Simulation summary

HSE06 + SOC gives mobile holes (h⁺) in In3AgAs2S2 (P-4m2, No. 115) a thermopower S with 1e+18 carriers/cm³ at 600 K of 603 μV/K, a thermopower S with 1e+19 carriers/cm³ at 600 K of 410 μV/K, a thermopower S with 1e+20 carriers/cm³ at 600 K of 228 μV/K and a thermopower S with 1e+21 carriers/cm³ at 600 K of 91 μV/K.
r2SCAN meta-GGA predicts that the 197Au nuclear gamma resonance (NGR) spectrum of Au2LaBa (P4/mmm, No. 123) has a ΔE_Q(Au) of -0.97 mm/s, an Au-site V_zz of -9.16 ×10²¹ V/m² and an asymmetry parameter of the electric field gradient at Au of 0.00.
r2SCAN meta-GGA predicts that a neutral missing antimony atom in Zn7Ru9Sb8 (Fm-3m, No. 225) (Sb-rich chemical potential, lattice site 8c, frac. coords. [0.25, 0.25, 0.25]) (remark: ends as Ru on Sb's site, 4.9 Å from a vacancy of Ru) has a defect formation enthalpy ΔH_f of 2.0 eV.
r2SCAN+rVV10 gives the 197Au Mössbauer spectrum of CaAu2SnS4 (I222) a ΔE_Q(Au) of -5.27 mm/s, an Au-site V_zz of -49.7 ×10²¹ V/m² and an asymmetry parameter of the electric field gradient at Au of 0.04.
r2SCAN meta-GGA gives the 197Au nuclear gamma resonance (NGR) spectrum of Au2Na4SbAs (Amm2, No. 38) a ΔE_Q(Au) of -4.74 mm/s, an Au-site V_zz of -42.7 ×10²¹ V/m² and an asymmetry parameter of the electric field gradient at Au of 0.54.
r2SCAN meta-GGA predicts that C15b Ni4MgCa has a quadratic spin-wave dispersion coefficient of 579 meV Å² and an exchange stiffness A of 3.9 pJ/m.
r2SCAN+U+rVV10 shifted to the HSE06 gap predicts that TiF2 (Pc, No. 7) has a refractive index n (λ → ∞) of 2.27, a high-frequency dielectric constant of 5.38, a refractive index n (λ = 589 nm) of 2.88, an optical anisotropy Δn in the long-wavelength limit of 1.179, a 589 nm birefringence of 2.079 and a threshold energy for direct absorption of 1 per micrometer of 1.83 eV.
r2SCAN meta-GGA gives the 193Ir nuclear gamma resonance (NGR) spectrum of Ir2LaB2N (I4/mmm, No. 139) a ΔE_Q(Ir) of 8.20 mm/s, an Ir-site V_zz of 53.2 ×10²¹ V/m² and an asymmetry parameter of the electric field gradient at Ir of 0.00.